Calculated properties

[DFT (PBEsol)] RhCo2Al4 (space group R-3m), neutral Rh vacancy, 28-atom cell: near-Fermi-level density of states (DOS, window half-width ≈ 0.4 eV) = 0.620 states/eV per atom
[HSE06 hybrid DFT] tetragonal CoCu6Al (space group No. 123): near-Fermi-level density of states (DOS, window half-width ≈ 0.4 eV) = 0.258 states/eV per atom, largest local spin magnetic moment μ_spin = 2.009 Bohr magnetons
[HSE06 hybrid DFT] trigonal MgScPt (space group No. 157): near-Fermi-level density of states (DOS, window half-width ≈ 0.4 eV) = 0.566 states/eV per atom
[HSEsol] tetragonal FeCu2Al4 (space group No. 139), Co replacing Cu, 10% Co-doped: near-Fermi-level density of states (DOS, window half-width ≈ 0.4 eV) = 0.340 states/eV per atom
[HISS] monoclinic Pd11In5 (space group No. 10), neutral Pd vacancy (site 2 of 7), supercell size: 32 atoms: near-Fermi-level density of states (DOS, window half-width ≈ 0.4 eV) = 0.204 states/eV per atom
[HISS] monoclinic PtNiCu6 (space group No. 12): near-Fermi-level density of states (DOS, window half-width ≈ 0.4 eV) = 0.233 states/eV per atom
[HSE06 hybrid DFT] trigonal Ca3Au4Zn2In2 (space group No. 164), neutral In-on-Zn antisite defect, supercell size: 33 atoms: near-Fermi-level density of states (DOS, window half-width ≈ 0.4 eV) = 0.399 states/eV per atom
[DFT (PBEsol)] CuS (space group F-43m): near-Fermi-level density of states (DOS, window half-width ≈ 0.4 eV) = 0.740 states/eV per atom
[r2SCAN+SOC] monoclinic CaPt4Au8 (space group No. 12): near-Fermi-level density of states (DOS, window half-width ≈ 0.4 eV) = 0.457 states/eV per atom
[DFT (PBEsol)] WFeIr2 (space group P4/mmm), neutral W vacancy, 32-atom cell: near-Fermi-level density of states (DOS, window half-width ≈ 0.4 eV) = 0.825 states/eV per atom, spin polarization ratio near the Fermi energy = -22.63 %, net spin magnetisation per cell = 5.834 Bohr magnetons, largest local spin magnetic moment μ_spin = 1.523 Bohr magnetons
[HISS] tetragonal TiMo8 (space group No. 139), neutral H interstitial, supercell size: 27 atoms: near-Fermi-level density of states (DOS, window half-width ≈ 0.4 eV) = 0.363 states/eV per atom
[r2SCAN meta-GGA] trigonal Pd2Au7 (space group No. 162): near-Fermi-level density of states (DOS, window half-width ≈ 0.4 eV) = 0.360 states/eV per atom
[DFT (PBEsol)] orthorhombic W2CoPt4Cu (space group No. 47), Mn replacing Cu, site fraction 1/4: near-Fermi-level density of states (DOS, window half-width ≈ 0.4 eV) = 1.127 states/eV per atom, largest local spin magnetic moment μ_spin = 1.195 Bohr magnetons
[BEEF-vdW] trigonal V2W3CN4 (space group No. 156), neutral C vacancy, supercell size: 40 atoms (remark: doubtful: the average over energy may be far from the value at the Fermi level itself, and can even change the other way): near-Fermi-level density of states (DOS, window half-width ≈ 0.4 eV) = 0.469 states/eV per atom
[HISS] tetragonal CuHfP2 (space group No. 129), Ag replacing Cu, site fraction 1/8: near-Fermi-level density of states (DOS, window half-width ≈ 0.4 eV) = 0.207 states/eV per atom
[OFR2] cubic BaSrCoWO6 (space group No. 216), neutral O self-interstitial, supercell size: 40 atoms (remark: not the ground state): near-Fermi-level density of states (DOS, window half-width ≈ 0.4 eV) = 0.075 states/eV per atom, spin polarization ratio near the Fermi energy = -83.05 %, net spin magnetisation per cell = 12 Bohr magnetons, largest local spin magnetic moment μ_spin = 2.620 Bohr magnetons
[OFR2] monoclinic LaZnHfAs3 (space group No. 11): near-Fermi-level density of states (DOS, window half-width ≈ 0.4 eV) = 0.130 states/eV per atom
[r2SCAN meta-GGA] Hf2MoGa5 (space group I4/mmm), neutral Mo vacancy, 32-atom cell: near-Fermi-level density of states (DOS, window half-width ≈ 0.4 eV) = 0.421 states/eV per atom
[GFN1-xTB (tight binding)] ε-TiO (remark: doubtful: the average over energy may be far from the value at the Fermi level itself, and can even change the other way): near-Fermi-level density of states (DOS, window half-width ≈ 0.4 eV) = 1.485 states/eV per atom
[DFT (PBEsol)] tetragonal Nb2MoRu (space group No. 123), neutral Nb-on-Ru antisite defect, supercell size: 32 atoms: near-Fermi-level density of states (DOS, window half-width ≈ 0.4 eV) = 0.551 states/eV per atom
[r2SCAN+SOC] Mn5Si3-type Zr5Si3 (space group P63/mcm), Nb substituting for Zr (8-fold site), 1 in 20: near-Fermi-level density of states (DOS, window half-width ≈ 0.4 eV) = 0.484 states/eV per atom
[r2SCAN meta-GGA] monoclinic Ge3SiC (space group No. 8), B replacing C (next to 3 Ge and 1 Si), site fraction 1/6: near-Fermi-level density of states (DOS, window half-width ≈ 0.4 eV) = 0.087 states/eV per atom
[DFT-LDA] PtSi2 (space group Pnnm), Bi substituting for Si, 1 in 16: near-Fermi-level density of states (DOS, window half-width ≈ 0.4 eV) = 0.331 states/eV per atom
[SG4] rhombohedral Ag2TcI6 (space group No. 148): near-Fermi-level density of states (DOS, window half-width ≈ 0.4 eV) = 0.848 states/eV per atom